[DFT (PBEsol)] BaSrTaNbO6 [F-43m] (remark: doubtful: the cell and its end members may not have kept one structure): mixing energy relative to Ba₂TaNbO₆ and Sr₂TaNbO₆ in the Fm3̄m structure = 3.708 meV/atom